Simulation summary

According to MS1, a 2D sheet of HfSnPtSe$_6$ has an E$_{vac}$ − E$_{CBM}$ of 4.78 eV. According to r²SCAN, the BaSiSe$_3$ (001) surface [C2/m] (10.7 Å film) has an E$_{vac}$ − E$_{CBM}$ of 2.46 eV. At the r²SCAN+D3(BJ) level, a 2D sheet of BiSbSe$_3$ (remark: doubtful) shows an E$_{vac}$ − E$_{CBM}$ of 4.94 eV. According to PBEsol, a Se-for-S substitution (SeS) (site 1 of 3) in a sheet of InAlS$_3$ (1 in 24) has an E$_{vac}$ − E$_{CBM}$ of 4.64 eV. At the vdW-DF3-opt1 level, the (110) surface of TlInF3 [C2/m] (16.7 Å film) shows an E$_{vac}$ − E$_{CBM}$ of 3.79 eV. At the PBEsol level, the CaLaPTe (11$\bar{2}$0) surface [R3m] (15.1 Å film) shows an E$_{vac}$ − E$_{CBM}$ of 3.27 eV. According to r²SCAN, the ZnHfN$_2$ (11$\bar{2}$0) surface [R$\bar{3}$m] (9.9 Å film) has an E$_{vac}$ − E$_{CBM}$ of 2.56 eV. At the r²SCAN level, the GaAl$_3$PSb$_3$ (11$\bar{2}$0) surface [R3m] (4.2 Å film) shows an E$_{vac}$ − E$_{CBM}$ of 3.67 eV.